First-principles data

PBEsol+U+SOC predicts that the K2MnCl4Br2 (101) surface (I4/mmm) (5.7 Å film) has an ionization energy of 6.37 eV.
DFT-PBEsol predicts that the Y3IrAu2In3 (10-10) surface (P-62m) (6.6 Å film) has an E_vac − EF of 3.31 eV.
r2SCAN+D3(BJ)-ATM gives TiMo3S2Se6 (Cm) a N(E) within ~0.4 eV of EF of 0.294 states/eV per atom.
DFT-HSE06 gives MgTiN2 (Pnma) a ΔEf of -1.46 eV atom⁻¹.
DFT-HSE06 predicts that Ta4AlGe (I422) has a N(E) within ~0.4 eV of EF of 0.455 states/eV per atom.
DFT-r2SCAN gives the Ni2InGa2 (0001) surface (P-3m1) (9.7 Å film) a calculated band gap of 0.00 eV.
HSE03 gives a neutral vacant Mn site in MnTe2 (Cmcm) (24-atom cell) a total magnetization of the cell of 3.71 μ_B and a largest local spin magnetic moment μ_spin of 4.097 μ_B.
GW (G₀W₀@r2SCAN) predicts that a two-dimensional crystal of ZrSnS4 (Pmc2_1) (1 layer) has a calculated direct gap Eg,dir of 2.582 eV.
DFT-r2SCAN gives a neutral vacant Al site (site 2 of 2) in GaAl3Sb4 (I-42m) (32-atom cell) a mean radial shift ⟨Δr⟩ of the defect's first neighbours (negative if inward) of -0.115 Å and a largest displacement magnitude among host-lattice atoms of 0.127 Å.
DFT-r2SCAN predicts that neutral N on the C site in Ti4CrCN4 (R-3m) (40-atom cell, from the pure elements) has a defect formation energy of -1.76 eV.
DFT-HSE06 predicts that a neutral vacant Ge site in CsGeBrI2 (P1) (30-atom cell) has a calculated max. energy gap near EF of 1.245 eV and a calculated occupied-unoccupied gap of 0.000 eV.
DFT-r2SCAN predicts that substitutional Ga on the Mg site in BaMgH4 (Cmcm) (1 in 8) has a cell length a of 4.207 Å, a b lattice parameter of 13.68 Å, a cell length c of 5.656 Å, a mean dopant–neighbour distance over the 6 closest atoms of 1.929 Å and a change in cell volume per atom of 0.447 %.
rev-vdW-DF2 predicts that substitutional Cl on the S site in TaSnSSe3 (P3m1) (1 in 4) has a substitution energy E_sub of -0.52 eV.
DFT-HSE06 predicts that Na4NpO5 (I4/m) has a calculated occupied-unoccupied gap of 4.053 eV and a largest local spin magnetic moment μ_spin of 1.246 μ_B.
DFT-HSE06 gives a (001)-oriented slab of CsAuTe (about 14 Å thick) a calculated band gap of 1.88 eV.
r2SCAN+rVV10 predicts that substitutional Bi on the Ti site in Ca4TiN4 (P-1) (1 in 4) has a total magnetization of the cell of 1 μ_B and a largest local spin magnetic moment μ_spin of 0.386 μ_B.